copper silver sulfide (AgCuS) (space group #62), (0 1 0) face, 7.9 Å film / DFT (r2SCAN) / electron affinity 3.8 eV
(1 0 0)-oriented WAl2 surface (space group #65), 5.5 Å film / PET-OMat-S (machine-learned potential) / surface energy per unit area 1.7 J/m²